Calculated properties

DFT-HSE06 predicts that Hf$_{3}$Rh$_{2}$CuGaAl$_{2}$ (space group No. 8) (remark: doubtful: the average over energy may be far from the value at the Fermi level itself, and can even change the other way) has a density of states within about 0.4 eV of the Fermi energy of 0.248 states/eV per atom.